- cross-layer V_Se–C_Se complex in freestanding single-layer 2H-WSe2: rev-vdW-DF2 (remark: not checked against measurements) formation energy when neutral (from graphite and solid Se) 4.48 eV
- Fe substitution at W paired with a neighbouring H adatom, free-standing 2D 2H-WS2: r2SCAN+rVV10 (remark: a lower bound, as the guest's own compounds aren't counted; not checked against measurements) W-rich neutral formation energy relative to bcc Fe for Fe and gas-phase H2 for H 3.40 eV, S-rich neutral formation energy relative to bcc Fe for Fe and gas-phase H2 for H 0.85 eV
- O on S's site in free-standing monolayer MoS2 (2H) under 2% biaxial tension: HSE (remark: a lower bound, as the guest's own compounds aren't counted; not checked against measurements) neutral dopant formation energy in Mo-rich conditions with O2(g) as the O reference -2.19 eV, neutral dopant formation energy in S-rich conditions with O2(g) as the O reference -0.75 eV